compound & symmetry & system & experiment & functional & remark & magnetic moment [μB/atom] \\
\hline
HfCrN & P4/nmm & (100) surface, 6.2 Å film & - & r²SCAN & doubtful & 0.05 \\
tetragonal V₅CrPd₂ & P4̄m2, #115 & - & - & r²SCAN & doubtful & 0.01 \\
rhombohedral Fe₄Ni & R3̄m, #166 & - & Fe0.8Ni0.2 (alloy): saturation moment per atom 2.22 μB & SOGGA & - & 2.20 \\
orthorhombic Nb₂VIr₅ & Amm2, #38 & - & - & optB88-vdW & - & 0.10 \\
hexagonal Ag₂V₃S₆Se & P6̄2m, #189 & (101̄0) slab, 9.4 Å film & - & r²SCAN & doubtful & 0.08 \\
tetragonal NbNiSi₂ & P4/nmm, #129 & - & - & SOGGA & - & 0.05 \\
tetragonal CrNiN₂ & I4̄2d, #122 & (110) slab, 4.5 Å film & - & LDA & - & 0.09 \\
rhombohedral MnNiSTe & R3m, #160 & ultrathin sheet, 2 layers & - & r²SCAN & doubtful & 0.87 \\